Calculated properties

1. Sr2HfRuO6 (space group I4/m, tetragonal): PBEsol+U static relative permittivity 24.4
2. Ag2NiVS4 (space group P-42m, tetragonal): r2SCAN+U and HSE06 static relative permittivity 6.2
3. LaTiSbO6 (space group P312, trigonal): r2SCAN static relative permittivity 21.6
4. Cs4Sb2O5 (space group Cm, monoclinic): r2SCAN and r2SCAN+rVV10 static relative permittivity 9.2
5. ordered Ga0.5Al0.5Cl2 (space group Pnna, orthorhombic): r2SCAN and r2SCAN+rVV10 static relative permittivity 16.5
6. NiCo3O8 (space group R-3m, rhombohedral): r2SCAN+U+rVV10 and HSE06 static relative permittivity 11.6
7. Bi3TiSbO9 (space group P21, monoclinic): r2SCAN static relative permittivity 50.6
8. Ba2(CN2)F2 (space group P-3m1, trigonal): r2SCAN static relative permittivity 7.8